evGW0@PBEsol gives Al2 Ga3 P4 Sb1 (Imm2) (+1.5% isotropic strain within the (001) plane) a computed Eg^dir of 1.442 eV. SCAN+rVV10 gives Al2 N8 Sc3 Y3 (R3m) (uniaxial strain ε = +1.5% along [1-100]) a computed Eg^dir of 1.204 eV.